Formula	Symmetry	Functional	Result
Ce(PO4)Cl	C2/m	DFT (r2SCAN)	field gradient Vzz (Ce) -2.13 ×10²¹ V/m²; field gradient's asymmetry (Ce) 0.54; field gradient Vzz (P) 2.08 ×10²¹ V/m²; field gradient's asymmetry (P) 0.64; field gradient Vzz (Cl) -5.19 ×10²¹ V/m²; field gradient's asymmetry (Cl) 0.80
Sc6Mg2Fe	Amm2	DFT (r2SCAN)	volume 23.2 Å³ per atom
LaScSe2	R-3m	DFT (r2SCAN)	field gradient Vzz (La) -3.77 ×10²¹ V/m²; field gradient's asymmetry (La) 0.00; quadrupole coupling size (La) 18.8 MHz; highest NQR line (La) 4.02 MHz; field gradient Vzz (Sc) -0.13 ×10²¹ V/m²; field gradient's asymmetry (Sc) 0.00
SrS2	C2/c	r2SCAN+rVV10	gap slope with pressure -9.3 meV/GPa; calculated gap slope with log volume 0.43 eV; calculated least direct gap slope with log volume 0.57 eV; hydrostatic bulk modulus 46.1 GPa
NiGa$_2$Se$_4$	No. 164	r2SCAN+rVV10	quadrupole coupling size (Ga) 24.6 MHz; highest NQR line (Ga) 12.3 MHz
LaScPd$_5$Si$_2$	No. 123	DFT (r2SCAN)	plasma frequency 3.14 eV; rms Fermi velocity 4.43 ×10⁵ m/s; resistivity times mean free path 24.1 ×10⁻¹⁶ Ω m²; lowest plasma frequency 3.13 eV; highest plasma frequency 3.17 eV; resistivity times mean free path along best axis 23.0 ×10⁻¹⁶ Ω m²
SrAgIn$_2$	No. 160	DFT (r2SCAN)	wavelength (dip in reflectance) 490 nm; reflectance (dip in reflectance) 46 %
K3BiF6	P21/c	DFT (r2SCAN)	field gradient Vzz (Bi) 4.98 ×10²¹ V/m²; field gradient's asymmetry (Bi) 0.40; quadrupole coupling size (Bi) 50.8 MHz; highest NQR line (Bi) 8.36 MHz